First-principles data

compound; symmetry; theory; greatest mass of either carrier in any direction [mₑ]
PtGeSe; P213; r²SCAN+rVV10; 0.67
orthorhombic germanium monoselenide; -; r²SCAN+rVV10; 1.58
GeSb2Se4; R-3m; r²SCAN+rVV10; 0.43